Relaxed structures from a DFT study of interstitial B near the interface of HfO2/SiO2 on Si(001) (model 2)

They can include metastable forms and reference structures, such as a clean host or a free molecule. Learned potentials proposed many of the starting structures, and made any amorphous part.

A periodic cell (BH4Hf33O130Si122, charge -1), relaxed in r2SCAN:
290
Lattice="10.8885 0 0 0 10.8885 0 -0.2638 -0.329 39.0348" pbc="T T T"
O 7.932 7.949 0.217
O 2.718 8.046 0.275
O 2.654 2.537 0.364
Si 7.33 1.593 0.637
Si 1.63 6.868 0.612
Si 9.002 9.143 0.567
Si 8.95 3.408 0.721
Si 6.818 6.847 0.701
Si 1.558 1.389 0.753
Si 3.732 3.681 0.798
Si 3.826 9.163 0.753
Si 10.757 7.997 1.749
Si 5.447 2.495 1.863
Si 8.01 5.204 1.922
Si 10.752 2.507 1.962
Si 8.077 10.733 2.047
Si 2.606 5.284 2.072
Si 5.349 8.008 2.096
Si 2.657 10.7 2.059
Si 9.444 6.611 3.212
Si 4.078 1.181 3.326
Si 1.19 3.917 3.348
Si 6.676 3.888 3.335
Si 1.2 9.312 3.276
Si 9.501 1.125 3.397
Si 4.003 6.603 3.414
Si 6.683 9.411 3.409
Si 2.646 2.553 4.641
Si 8.097 7.979 4.637
Si 8.081 2.528 4.67
Si 5.348 5.227 4.738
Si 10.748 5.289 4.687
Si 2.586 7.984 4.672
Si 10.825 10.655 4.735
Si 5.334 10.732 4.774
Si 1.31 1.172 6.028
Si 9.412 3.904 6.047
Si 1.248 6.625 6.046
Si 6.731 6.622 6.028
Si 6.727 1.202 6.076
Si 3.969 3.89 6.078
Si 3.944 9.339 6.06
Si 9.431 9.316 6.066
Si 10.813 2.536 7.367
Si 5.364 2.553 7.428
Si 2.61 5.274 7.409
Si 8.065 5.268 7.407
Si 5.339 7.97 7.381
Si 10.795 7.969 7.422
Si 2.621 10.709 7.427
Si 8.07 10.702 7.409
Si 9.445 1.189 8.746
Si 6.701 9.323 8.749
Si 4.005 1.175 8.759
Si 1.258 3.901 8.756
Si 6.717 3.928 8.795
Si 3.979 6.63 8.778
Si 9.426 6.614 8.771
Si 1.256 9.341 8.783
Si 2.651 2.554 10.084
Si 8.127 2.579 10.124
Si 10.771 5.247 10.116
Si 5.341 5.279 10.144
Si 8.065 7.974 10.117
Si 5.352 10.688 10.097
Si 10.747 10.68 10.112
Si 2.629 8.001 10.152
Si 1.255 1.179 11.369
Si 6.752 1.167 11.391
Si 4.001 3.891 11.489
Si 1.217 6.618 11.463
Si 6.719 6.633 11.507
Si 9.386 9.329 11.516
Si 4.009 9.37 11.514
Si 9.461 3.936 11.567
Si 0.012 2.515 12.809
Si 5.432 2.491 12.762
Si 2.592 5.267 12.79
Si 8.025 10.738 12.84
Si 2.578 10.77 12.764
Si 8.04 5.289 12.932
Si 10.731 7.94 12.865
Si 5.411 8.033 12.875
Si 9.482 1.181 14.117
Si 3.958 1.25 14.097
Si 3.992 6.624 14.097
Si 1.251 9.359 14.098
Si 1.361 3.847 14.233
Si 6.714 3.808 14.243
Si 6.656 9.482 14.326
Si 9.336 6.687 14.369
Si 4.947 4.896 15.321
Si 3.378 3.118 15.429
Si 10.532 4.925 15.388
Si 2.798 8.17 15.37
Si 10.642 10.538 15.441
Si 8.366 2.657 15.541
Si 4.865 10.543 15.55
Si 8.272 8.464 15.7
O 9.414 3.854 15.913
O 3.862 9.294 15.916
O 9.522 9.472 16.025
H 0.405 0.289 16.618
O 2.072 7.465 16.644
H 5.252 5.246 16.739
O 0.442 5.326 16.731
O 8.037 1.886 16.941
O 5.042 0.406 16.998
O 3.782 2.716 17.001
O 7.548 8.322 17.182
Si 1.18 6.473 17.536
Si 4.637 1.691 17.918
O 0.009 7.349 18.216
Si 7.597 1.462 18.447
O 7.546 10.714 18.508
O 6.075 2.076 18.606
O 2.138 5.641 18.55
Si 7.572 9.102 18.614
O 3.876 7.47 19.091
O 3.581 1.504 19.163
O 8.902 8.633 19.414
O 4.191 9.989 19.424
O 8.643 2.035 19.549
O 6.329 8.524 19.512
Si 10.34 7.909 19.614
Si 3.07 6.212 19.727
Si 4.758 8.56 19.898
Si 3.635 0.346 20.261
O 4.187 5.201 20.266
O 0.576 8.79 20.299
O 10.458 3.828 20.564
O 9.952 6.608 20.57
Si 9.647 2.418 20.808
O 6.795 5.817 20.787
O 2.015 6.588 20.927
O 2.222 -0.11 20.96
O 10.736 1.174 20.994
Si 5.423 5.144 21.309
O 4.264 8.387 21.449
O 4.575 0.708 21.509
O 5.575 3.59 21.682
Hf 8.27 6.714 21.735
Hf 1.942 8.532 21.75
O 6.98 10.47 21.704
Hf 0.256 5.261 21.833
Si 1.01 0.565 21.931
O 8.777 2.467 22.184
O 9.12 8.649 22.223
Si 5.706 0.236 22.52
O 6.842 7.98 22.671
Si 7.727 9.38 22.662
O 0.661 10.042 22.701
O 9.228 5.458 22.839
O 5.089 5.793 22.814
O 1.672 1.599 22.932
O 0.021 3.712 23.047
O 0.572 7.391 22.985
O 2.046 5.055 23.129
O 6.129 1.508 23.44
O 2.925 8.23 23.546
Hf 5.441 3.523 23.623
Hf 4.929 7.745 23.649
O 5.417 10.009 23.695
Hf 9.148 3.342 23.931
O 8.194 10.111 24.028
Hf 1.644 3.221 24.122
Hf 10.362 8.903 24.07
O 3.698 2.804 24.281
O 7.237 4.013 24.254
Hf 1.956 6.593 24.484
O 8.944 7.77 25.02
Hf 6.736 0.397 25.219
O -0.096 2.434 25.216
O 3.819 6.569 25.183
O 8.302 1.877 25.27
O 0.64 5.248 25.336
O 6.147 7.548 25.316
O 0.1 10.285 25.437
O 0.652 7.849 25.621
O 5.235 4.39 25.815
O 9.113 4.505 25.918
O 5.857 1.978 26.073
O 2.083 3.388 26.132
Hf 9.977 6.368 26.148
Hf 9.838 0.857 26.318
Hf 3.951 2.731 26.387
Hf 7.189 3.63 26.38
Hf 7.485 8.569 26.517
O 5.747 10.073 26.461
O 8.251 10.482 26.534
Hf 5.162 6.3 26.77
Hf 0.243 3.728 27.018
O 3.382 0.959 27.237
O 3.124 8.786 27.236
Hf 1.221 9.454 27.19
O 6.853 5.262 27.504
O 8.937 7.53 27.534
O 9.75 2.356 27.698
O 0.081 0.074 27.904
O -0.137 5.561 27.862
O 6.214 7.808 27.883
Hf 4.516 10.108 28.145
O 3.813 6.207 28.249
O 7.243 2.805 28.266
O 3.957 3.495 28.257
O 1.14 2.684 28.483
O 0.724 8.012 28.459
Hf 2.918 1.918 29.14
O 6.497 10.119 29.094
O 2.312 10.019 29.199
Hf 9.935 7.107 29.336
Hf 2.707 7.744 29.287
O 4.603 0.815 29.462
Hf 10.544 1.424 29.496
Hf 7.195 4.5 29.508
Hf 6.608 1.29 29.555
O 8.627 0.802 29.654
O 8.94 5.378 29.714
O 4.449 8.629 29.696
O 5.996 6.061 29.932
Hf 4.159 4.807 29.971
Hf 6.381 8.129 29.959
O 5.67 3.19 30.225
O 8.538 8.4 30.159
O 1.599 1.248 30.528
O 2.829 3.4 30.61
O 2.801 6.114 30.564
O 10.508 10.491 30.784
O 10.514 2.814 31.037
O -0.131 6.361 31.005
O 1.697 8.223 31.058
Hf 1.607 10.194 31.216
Hf 8.526 10.339 31.237
O 7.83 3.856 31.372
O 6.983 1.121 31.497
Hf 9.753 4.634 31.564
O 6.74 9.313 31.726
O 5.005 4.839 32.016
Hf 1.611 2.702 32.108
O 3.35 10.139 32.199
Hf 6.164 2.875 32.311
Hf 1.577 6.501 32.258
O 0.897 4.55 32.525
O 5.535 7.382 32.461
B 3.897 2.194 32.77
O 1.056 0.636 32.948
Si 4.795 6.036 33.077
Si 6.255 8.672 33.141
O 4.812 1.245 33.162
O 8.887 10.368 33.219
O 9.072 5.3 33.292
O 3.254 6.353 33.341
Si 4.086 -0.232 33.499
O 0.59 7.561 33.605
O 5.236 9.629 33.967
O 7.511 8.386 34.124
O 6.501 3.312 34.193
O 5.639 5.798 34.432
Si 1.587 0.839 34.454
O 1.538 2.53 34.488
Si 8.609 9.535 34.578
O 3.032 0.133 34.692
Si 9.25 5.117 34.869
O 10.168 3.782 35.109
Si 0.045 7.617 35.102
Si 6.377 4.568 35.176
O 9.958 8.907 35.229
O 10.022 6.355 35.541
Si 0.78 3.511 35.606
O 0.655 0.362 35.682
O 7.858 4.979 35.672
O 1.632 4.848 35.807
O 7.921 10.374 35.81
O 1.33 7.511 36.124
O 5.458 4.289 36.475
Si 1.914 6.135 36.768
O 0.709 2.627 36.961
O 3.527 6.175 36.973
Si 0.19 1.09 37.055
O 9.478 1.067 37.183
Si 8.32 -0.061 37.307
Si 4.666 5.17 37.559
O 7.072 0.618 38.124
O 1.125 5.856 38.177
O 8.955 9.594 38.175
O 0.83 0.393 38.362
H 9.06 3.487 38.376
O 5.739 6.026 38.415
O 3.929 4.068 38.464
H 4.191 9.428 38.58

A periodic cell (BH4Hf33O130Si122, charge -1), relaxed in r2SCAN:
290
Lattice="10.8885 0 0 0 10.8885 0 -0.2638 -0.329 39.0348" pbc="T T T"
O 7.911 7.984 0.209
O 2.59 2.594 0.343
O 2.705 8.06 0.25
Si 7.257 1.617 0.637
Si 1.612 6.891 0.587
Si 8.97 9.188 0.557
Si 1.504 1.427 0.673
Si 8.889 3.435 0.712
Si 6.794 6.883 0.687
Si 3.809 9.197 0.7
Si 3.687 3.707 0.791
Si 10.729 8.024 1.721
Si 5.392 2.52 1.863
Si 10.709 2.528 1.929
Si 7.968 5.233 1.918
Si 2.611 10.731 1.986
Si 8.034 10.764 2.045
Si 2.568 5.311 2.065
Si 5.312 8.041 2.072
Si 9.413 6.637 3.193
Si 1.175 9.344 3.239
Si 4.02 1.193 3.298
Si 1.146 3.935 3.325
Si 6.632 3.915 3.326
Si 9.467 1.154 3.379
Si 3.973 6.632 3.395
Si 6.646 9.431 3.397
Si 2.603 2.572 4.622
Si 2.554 8.013 4.649
Si 8.065 8.001 4.623
Si 8.045 2.553 4.657
Si 5.31 5.254 4.728
Si 10.713 5.31 4.67
Si 10.794 10.677 4.71
Si 5.289 10.752 4.752
Si 1.276 1.189 6.013
Si 9.379 3.925 6.034
Si 1.218 6.647 6.024
Si 6.701 6.641 6.016
Si 9.403 9.337 6.047
Si 3.912 9.357 6.047
Si 6.689 1.219 6.055
Si 3.933 3.907 6.06
Si 5.332 2.57 7.413
Si 10.781 2.553 7.355
Si 2.578 5.292 7.395
Si 8.034 5.285 7.399
Si 5.309 7.988 7.37
Si 10.766 7.987 7.406
Si 2.59 10.726 7.416
Si 8.037 10.72 7.392
Si 3.977 1.189 8.747
Si 9.415 1.202 8.733
Si 1.23 3.916 8.744
Si 6.675 9.338 8.738
Si 6.689 3.94 8.784
Si 3.952 6.643 8.766
Si 9.401 6.629 8.758
Si 1.228 9.354 8.771
Si 2.625 2.567 10.076
Si 8.1 2.591 10.117
Si 5.315 5.291 10.136
Si 10.745 5.26 10.107
Si 2.603 8.013 10.144
Si 8.04 7.986 10.109
Si 5.326 10.702 10.089
Si 10.72 10.692 10.102
Si 1.233 1.187 11.36
Si 6.728 1.176 11.386
Si 3.978 3.9 11.483
Si 1.195 6.626 11.456
Si 6.699 6.64 11.499
Si 9.365 9.338 11.509
Si 3.987 9.379 11.505
Si 9.438 3.945 11.559
Si -0.009 2.522 12.801
Si 5.411 2.5 12.759
Si 2.57 5.273 12.785
Si 8.004 10.744 12.835
Si 2.556 10.778 12.76
Si 8.019 5.295 12.929
Si 10.711 7.948 12.858
Si 5.392 8.04 12.865
Si 9.464 1.185 14.11
Si 3.941 1.253 14.094
Si 3.975 6.628 14.089
Si 1.234 9.363 14.095
Si 1.346 3.846 14.229
Si 6.697 3.811 14.245
Si 6.642 9.48 14.321
Si 9.323 6.689 14.364
Si 4.929 4.903 15.318
Si 3.368 3.119 15.431
Si 10.517 4.924 15.382
Si 2.786 8.173 15.364
Si 10.625 10.544 15.436
Si 8.354 2.655 15.543
Si 4.855 10.541 15.54
Si 8.262 8.462 15.695
O 9.397 3.858 15.914
O 3.846 9.3 15.914
O 9.507 9.477 16.023
H 0.386 0.297 16.613
O 2.072 7.458 16.642
O 0.434 5.319 16.724
H 5.232 5.259 16.735
O 8.044 1.877 16.946
O 5.051 0.402 16.988
O 3.791 2.715 17.002
O 7.553 8.308 17.185
Si 1.187 6.456 17.527
Si 4.646 1.684 17.911
O 0.021 7.328 18.223
Si 7.605 1.444 18.448
O 2.152 5.613 18.53
O 7.557 10.695 18.515
O 6.083 2.059 18.61
Si 7.582 9.082 18.618
O 3.901 7.426 19.07
O 3.591 1.483 19.155
O 8.906 8.601 19.426
O 4.189 9.957 19.4
O 6.339 8.507 19.52
O 8.654 2.004 19.557
Si 10.351 7.884 19.618
Si 3.09 6.171 19.707
Si 4.763 8.532 19.876
Si 3.655 0.319 20.246
O 4.207 5.161 20.255
O 0.585 8.764 20.307
O 10.471 3.786 20.573
O 9.968 6.583 20.578
Si 9.66 2.376 20.815
O 6.815 5.758 20.798
O 2.037 6.551 20.909
O 2.247 -0.137 20.958
O -0.133 1.137 21.004
Si 5.432 5.096 21.312
O 4.252 8.359 21.424
O 4.61 0.678 21.483
O 5.572 3.544 21.701
Hf 8.283 6.678 21.73
Hf 1.979 8.492 21.725
Hf 0.271 5.218 21.834
O 7.009 10.461 21.763
Si 1.039 0.531 21.934
O 8.793 2.418 22.195
O 9.123 8.644 22.261
Si 5.696 0.199 22.541
O 6.832 7.931 22.634
Si 7.708 9.328 22.702
O 0.697 10.002 22.701
O 9.233 5.414 22.83
O 5.091 5.751 22.813
O 1.696 1.565 22.941
O 0.595 7.332 22.97
O 0.034 3.68 23.064
O 2.075 5.001 23.119
O 6.091 1.464 23.487
O 2.928 8.182 23.534
Hf 5.439 3.51 23.645
Hf 4.937 7.724 23.64
O 5.357 9.947 23.67
Hf 9.158 3.299 23.939
Hf 10.421 8.831 24.038
Hf 1.658 3.182 24.142
O 8.073 9.973 24.144
O 3.715 2.787 24.339
O 7.243 3.967 24.273
Hf 1.997 6.538 24.47
O 8.997 7.672 24.941
O -0.075 2.392 25.226
O 3.842 6.549 25.197
Hf 6.718 0.389 25.268
O 8.318 1.838 25.281
O 0.684 5.192 25.329
O 6.175 7.517 25.272
O 0.087 10.225 25.426
O 0.703 7.803 25.614
O 5.26 4.384 25.852
O 9.133 4.456 25.921
O 5.868 1.974 26.141
Hf 10.014 6.303 26.112
O 2.095 3.348 26.162
Hf 9.861 0.819 26.322
Hf 7.212 3.605 26.408
Hf 7.578 8.549 26.398
Hf 3.967 2.755 26.456
O 5.742 10.048 26.465
O 8.264 10.479 26.581
Hf 5.213 6.3 26.774
Hf 0.28 3.685 27.055
Hf 1.251 9.396 27.149
O 3.153 8.823 27.237
O 3.419 0.997 27.313
O 9.034 7.539 27.443
O 6.883 5.23 27.538
O 9.802 2.306 27.712
O 6.364 7.768 27.808
O 0.161 0.046 27.891
O -0.118 5.528 27.853
Hf 4.54 10.145 28.184
O 7.292 2.79 28.304
O 3.938 3.537 28.345
O 3.89 6.238 28.272
O 0.819 7.998 28.478
O 1.192 2.708 28.553
O 6.532 10.133 29.083
Hf 2.986 1.925 29.243
Hf 9.997 7.109 29.282
Hf 2.783 7.765 29.322
O 2.443 10.029 29.281
O 4.678 0.845 29.494
Hf 10.61 1.355 29.488
Hf 7.222 4.481 29.535
Hf 6.685 1.267 29.603
O 8.699 0.771 29.664
O 8.933 5.43 29.739
O 4.564 8.604 29.662
Hf 6.516 8.123 29.838
Hf 4.19 4.817 30.044
O 6.01 6.044 30
O 8.664 8.454 29.988
O 5.701 3.202 30.277
O 1.607 1.253 30.543
O 2.773 6.074 30.553
O 2.949 3.32 30.845
O 10.597 10.482 30.815
O -0.117 6.442 31
O 10.559 2.842 31.053
O 1.851 8.246 31.125
Hf 1.742 10.219 31.302
Hf 8.626 10.308 31.26
O 7.908 3.78 31.363
O 7.073 1.09 31.534
Hf 9.742 4.719 31.583
O 6.976 9.055 31.653
Hf 1.427 2.736 32.084
O 5 4.776 32.15
Hf 6.17 2.866 32.333
Hf 1.574 6.548 32.281
O 3.415 10.335 32.298
O 0.82 4.607 32.506
O 5.433 7.442 32.666
O 4.699 1.637 32.841
O 1.121 0.768 32.929
Si 6.351 8.7 33.123
Si 4.772 6.033 33.187
O 8.928 10.351 33.232
O 8.998 5.446 33.253
Si 4.356 0.146 33.444
O 3.204 6.262 33.375
O 0.598 7.632 33.609
O 5.633 10.025 33.643
O 6.594 3.345 34.192
O 7.55 8.381 34.178
O 1.474 2.67 34.371
Si 1.493 0.925 34.529
O 5.58 5.762 34.543
Si 8.622 9.562 34.619
Si 9.212 5.223 34.831
O 10.122 3.876 34.989
Si 0.064 7.68 35.118
B 3.33 0.332 35.164
Si 6.398 4.551 35.228
O 9.981 8.962 35.275
Si 0.727 3.615 35.524
O 10.025 6.419 35.52
O 0.265 0.586 35.552
O 1.593 4.936 35.743
O 7.858 5.06 35.687
O 7.935 10.439 35.817
O 1.35 7.562 36.13
O 3.565 0.229 36.41
O 5.507 4.232 36.537
Si 1.926 6.171 36.749
O 0.617 2.753 36.892
O 3.542 6.159 36.928
Si 0.032 1.239 37.017
Si 8.249 0.008 37.331
O 9.334 1.216 37.293
Si 4.674 5.167 37.553
O 6.967 0.619 38.143
O 1.132 5.872 38.151
O 8.917 9.662 38.179
O 0.741 0.501 38.269
H 8.992 3.559 38.382
O 5.732 6.057 38.395
O 3.911 4.112 38.482
H 4.179 9.45 38.528

A periodic cell (BH4Hf33O130Si122, charge +1), relaxed in r2SCAN:
290
Lattice="10.8885 0 0 0 10.8885 0 -0.2638 -0.329 39.0348" pbc="T T T"
O 7.929 7.983 0.198
O 2.732 8.07 0.27
O 2.643 2.559 0.39
Si 7.375 1.633 0.61
Si 1.621 6.916 0.62
Si 9.009 9.167 0.56
Si 8.976 3.446 0.726
Si 6.814 6.896 0.716
Si 1.551 1.421 0.814
Si 3.719 3.698 0.837
Si 3.83 9.195 0.76
Si 5.466 2.514 1.845
Si 10.757 8.034 1.761
Si 8.017 5.241 1.912
Si 10.752 2.547 1.998
Si 8.083 10.764 2.029
Si 2.596 5.321 2.078
Si 5.353 8.051 2.112
Si 2.664 10.72 2.079
Si 9.447 6.64 3.212
Si 4.095 1.209 3.323
Si 6.686 3.912 3.321
Si 1.204 9.338 3.288
Si 9.497 1.147 3.401
Si 1.195 3.956 3.367
Si 4.006 6.633 3.413
Si 6.694 9.453 3.41
Si 2.659 2.581 4.641
Si 8.103 8.011 4.635
Si 8.082 2.554 4.67
Si 5.355 5.25 4.726
Si 10.747 5.323 4.697
Si 2.591 8.007 4.677
Si 10.827 10.682 4.74
Si 5.344 10.764 4.778
Si 1.319 1.198 6.022
Si 9.415 3.927 6.044
Si 6.737 6.646 6.017
Si 1.255 6.652 6.049
Si 6.734 1.229 6.079
Si 3.982 3.916 6.074
Si 9.438 9.34 6.067
Si 3.954 9.364 6.056
Si 5.372 2.578 7.429
Si 10.82 2.558 7.364
Si 2.618 5.295 7.407
Si 8.068 5.29 7.403
Si 5.346 7.991 7.376
Si 10.805 7.996 7.424
Si 2.629 10.732 7.423
Si 8.077 10.726 7.41
Si 9.455 1.21 8.743
Si 6.708 9.343 8.743
Si 4.012 1.195 8.752
Si 1.267 3.919 8.751
Si 6.725 3.95 8.793
Si 9.439 6.631 8.76
Si 3.987 6.651 8.771
Si 1.265 9.368 8.783
Si 2.657 2.567 10.083
Si 8.136 2.598 10.124
Si 5.346 5.299 10.14
Si 10.779 5.263 10.113
Si 8.081 7.991 10.104
Si 5.359 10.709 10.093
Si 10.758 10.706 10.117
Si 2.636 8.02 10.15
Si 1.264 1.202 11.38
Si 6.763 1.181 11.388
Si 4.007 3.903 11.481
Si 1.227 6.63 11.457
Si 6.74 6.647 11.484
Si 9.4 9.343 11.507
Si 4.018 9.39 11.506
Si 9.473 3.95 11.566
Si 2.582 -0.107 12.77
Si 0.024 2.54 12.827
Si 5.438 2.504 12.757
Si 2.599 5.277 12.786
Si 5.442 8.051 12.843
Si 8.042 10.751 12.834
Si 8.042 5.298 12.922
Si 10.741 7.951 12.86
Si 4.037 6.632 14.046
Si 9.498 1.185 14.119
Si 3.964 1.267 14.094
Si 1.258 9.364 14.105
Si 6.719 3.817 14.238
Si 1.367 3.88 14.26
Si 6.671 9.492 14.311
Si 9.338 6.694 14.351
Si 4.961 4.918 15.313
Si 2.847 8.164 15.312
Si 3.393 3.138 15.427
Si 10.511 4.94 15.401
Si 8.364 2.653 15.531
Si 4.881 10.546 15.525
Si 10.648 10.541 15.453
Si 8.28 8.464 15.68
O 9.407 3.851 15.913
O 3.882 9.297 15.897
O 9.514 9.483 16.035
H 0.404 0.286 16.637
O 2.191 7.356 16.564
H 5.255 5.278 16.732
O 0.329 5.383 16.786
O 8.032 1.882 16.94
O 5.072 0.39 16.988
O 3.814 2.725 16.997
O 7.569 8.3 17.184
Si 1.205 6.502 17.479
Si 4.648 1.674 17.892
O 0.135 7.561 18.092
Si 7.594 1.443 18.431
O 2.093 5.645 18.539
O 7.609 10.688 18.52
O 6.073 2.035 18.624
Si 7.586 9.084 18.597
O 3.571 1.451 19.117
O 3.994 7.339 19.074
O 4.126 9.902 19.39
Si 10.424 7.929 19.522
O 6.357 8.546 19.548
O 8.86 8.489 19.472
O 8.617 2.01 19.56
Si 3.078 6.145 19.696
Si 4.769 8.505 19.867
Si 3.645 0.303 20.214
O 4.105 5.05 20.268
O 0.558 8.84 20.314
O 10.075 6.562 20.366
O 6.681 5.828 20.633
O 10.466 3.677 20.674
Si 9.643 2.268 20.806
O 10.719 1.011 20.894
O 2.065 6.622 20.89
O 2.261 -0.127 20.992
Si 5.399 5.07 21.241
Hf 8.207 6.881 21.304
O 4.624 0.686 21.428
O 4.26 8.358 21.422
O 5.651 3.547 21.69
Hf 1.994 8.507 21.682
Hf 0.098 5.246 21.8
Si 0.99 0.511 21.893
O 7.023 10.549 21.864
O 8.831 2.215 22.228
O 9.08 8.755 22.257
O 9.071 5.67 22.479
O 6.784 7.948 22.514
Si 5.647 0.239 22.553
Si 7.634 9.33 22.743
O 0.709 10.006 22.725
O 5.054 5.722 22.765
O 1.493 1.663 22.871
O 0.581 7.32 22.919
O 1.952 4.972 23.046
O 10.648 3.924 23.298
O 2.909 8.158 23.504
O 5.952 1.489 23.554
Hf 5.377 3.591 23.622
Hf 4.914 7.716 23.553
O 5.28 9.956 23.651
Hf 10.392 8.758 23.918
Hf 9.019 3.051 23.988
Hf 1.5 3.215 24.125
O 3.604 2.955 24.303
O 7.209 3.891 24.323
O 7.88 9.812 24.281
Hf 1.989 6.495 24.393
O 9.008 7.525 24.826
O 10.638 2.252 25.244
O 3.822 6.535 25.168
O 6.163 7.479 25.193
Hf 6.513 0.322 25.317
O 8.154 1.727 25.404
O 0.76 5.139 25.378
O -0.141 10.124 25.409
O 0.688 7.734 25.56
O 5.246 4.382 25.845
O 9.101 4.337 25.968
Hf 10.011 6.181 26.008
O 1.905 3.126 26.146
O 5.743 1.942 26.233
Hf 7.678 8.473 26.22
Hf 9.71 0.703 26.408
Hf 3.848 2.786 26.418
Hf 7.127 3.5 26.453
O 5.498 10.023 26.457
Hf 5.238 6.309 26.691
O 8.09 10.4 26.674
Hf 1.005 9.271 27.041
Hf 0.142 3.553 27.051
O 3.306 1.05 27.273
O 9.165 7.538 27.31
O 2.918 9.016 27.376
O 6.85 5.175 27.552
O 6.491 7.764 27.71
O 9.675 2.173 27.833
O -0.164 5.449 27.821
O 0.03 -0.082 27.934
O 3.769 3.617 28.248
O 3.883 6.344 28.195
Hf 4.462 10.336 28.181
O 7.227 2.733 28.439
O 1.046 2.632 28.584
O 0.802 7.993 28.563
O 6.471 10.287 29.121
Hf 2.851 1.908 29.218
Hf 10.001 6.952 29.169
O 4.748 1.159 29.309
Hf 2.777 7.832 29.269
Hf 7.138 4.539 29.529
O 4.556 8.69 29.545
O 2.667 10.56 29.474
Hf 10.56 1.378 29.651
Hf 6.509 8.198 29.692
Hf 6.633 1.308 29.796
O 8.938 5.296 29.768
O 8.694 8.377 29.823
Hf 4.071 4.909 29.871
O 5.996 6.165 29.943
O 8.612 0.745 30.274
O 5.56 3.433 30.283
O 2.637 6.16 30.44
O 1.523 1.428 30.706
O 2.849 3.475 30.669
O -0.046 10.393 30.746
O 10.642 6.562 31.025
O 10.465 2.897 31.113
O 2.036 8.435 31.138
Hf 8.999 9.929 31.241
Hf 2.008 10.411 31.393
O 7.716 3.798 31.472
Hf 9.706 4.73 31.636
O 7.101 9.001 31.577
O 6.114 1.242 31.888
O 3.857 -0.146 32.112
Hf 1.563 2.926 32.148
O 4.863 5.049 32.13
Hf 1.493 6.722 32.203
Hf 5.938 3.331 32.374
O 0.81 4.749 32.45
O 5.42 7.554 32.654
Si 5.161 0.312 32.904
O 1.373 0.707 33.061
O 3.493 2.848 33.127
Si 6.537 8.625 33.062
Si 4.63 6.252 33.219
O 8.983 10.28 33.196
O 8.987 5.384 33.336
O 3.079 6.524 33.362
O 0.523 7.783 33.549
O 5.898 9.984 33.623
B 3.619 1.884 34.078
O 7.721 8.259 34.11
O 4.849 1.298 34.169
O 6.499 3.648 34.195
O 1.008 2.742 34.385
Si 1.775 1.234 34.547
O 5.362 5.961 34.61
Si 8.679 9.53 34.618
Si 9.112 5.371 34.943
Si 0.1 7.789 35.099
Si 6.278 4.814 35.28
O 10.084 9.117 35.315
O 9.877 4.011 35.396
O 9.995 6.584 35.487
Si 0.522 3.667 35.684
O 7.7 5.421 35.71
O 1.128 0.443 35.791
O 1.489 4.938 35.796
O 7.877 10.322 35.792
O 1.392 7.59 36.071
O 5.444 4.324 36.554
Si 1.875 6.195 36.769
O 9.605 0.951 36.927
O 0.656 2.693 36.963
O 3.483 6.173 36.966
Si 0.309 1.101 37.052
Si 8.384 -0.067 37.258
Si 4.613 5.208 37.624
O 7.197 0.7 38.076
O 1.064 5.955 38.163
O 8.99 9.609 38.163
O 0.807 0.438 38.421
H 9.105 3.477 38.37
O 3.87 4.095 38.489
O 5.676 6.088 38.455
H 4.193 9.463 38.586
